Within GGA-PBEsol, a Ti atom occupying a Pt lattice site (Ti_Pt) (site 2 of 2) in FePt3 [P4/mmm] (1 of 24 replaced) is found to have a density of states within about 0.4 eV of the Fermi level of 0.880 states/eV per atom, a spin polarisation near the Fermi level of 0.94 %, a net spin moment of the cell of 0.600 μB and a largest spin moment on one atom of 3.262 μB.
Bi substituting for Ge in Sc4Rh7Ge6 [Im-3m] (16.7% Bi) was studied in GGA-PBEsol, where its density of states within about 0.4 eV of the Fermi level equals 0.403 states/eV per atom.
Within r2SCAN+rVV10, TaW2N3 [P3m1] is found to have a density of states within about 0.4 eV of the Fermi level of 0.594 states/eV per atom.
Neutral Pd on the Al site (Pd_Al) in Pt2Pd5Al [Pbam] (cell size N_atoms = 32) was studied in r2SCAN+SOC, where its density of states within about 0.4 eV of the Fermi level equals 1.062 states/eV per atom.
A neutral Ge-on-Al antisite in Hf4AlGe7 [C2] (48-atom cell) was studied in MS-PBEl, where its density of states within about 0.4 eV of the Fermi level equals 0.229 states/eV per atom.
A neutral Co monovacancy (V_Co) in IrCo [I4_1/amd] (cell size N_atoms = 36) was studied in GGA-PBEsol, where its density of states within about 0.4 eV of the Fermi level equals 1.282 states/eV per atom, its spin polarisation near the Fermi level equals -15.03 % and its largest spin moment on one atom equals 0.928 μB.
Within HSE, an Ag atom occupying an In lattice site (Ag_In) in CrCo2In Heusler alloy (1 of 8 replaced) is found to have a density of states within about 0.4 eV of the Fermi level of 0.407 states/eV per atom, a spin polarisation near the Fermi level of 16.51 %, a net spin moment of the cell of 52.23 μB and a largest spin moment on one atom of 3.153 μB.
A neutral Pt monovacancy (V_Pt) (site 2 of 3) in Sr2Pt4GaAl3 [P-4m2] (cell size N_atoms = 30) was studied in r²SCAN, where its density of states within about 0.4 eV of the Fermi level equals 0.427 states/eV per atom.
A neutral Mg monovacancy (V_Mg) (site 1 of 3) in Mg5Ag6Al [C2/m] (cell size N_atoms = 24) was studied in GGA-PBEsol, where its density of states within about 0.4 eV of the Fermi level equals 0.271 states/eV per atom.
Within GGA-PBEsol, Ag substituting for Pd in SrPd4In6 [I-42m] (1 in 12) is found to have a density of states within about 0.4 eV of the Fermi level of 0.430 states/eV per atom.
A neutral vanadium monovacancy (v_V) (4-fold site) in ZnV2O4 [R3m] (cell size N_atoms = 28) was studied in GGA-PBEsol, where its density of states within about 0.4 eV of the Fermi level equals 0.489 states/eV per atom, its spin polarisation near the Fermi level equals 80.11 %, its net spin moment of the cell equals 11 μB and its largest spin moment on one atom equals 1.436 μB.
Within r²SCAN, an As atom occupying a Sn lattice site (As_Sn) (next to 2 Ge and 2 Si) in SnGe4Si [P1] (1 of 4 replaced) is found to have a density of states within about 0.4 eV of the Fermi level of 0.155 states/eV per atom.